First-principles data

RPBE//rev-vdW-DF2 gives the reaction Cu(hfac)(cod)* + H* → Cu(cod)* + Hhfac* on Cu(111) (Hhfac: hexafluoroacetylacetone (enol), cod: 1,5-cyclooctadiene, hfac: hexafluoroacetylacetonate) (remark: DFT didn't follow the whole path) an activation energy E_a (reference: reactants adsorbed separately) of 0.97 eV.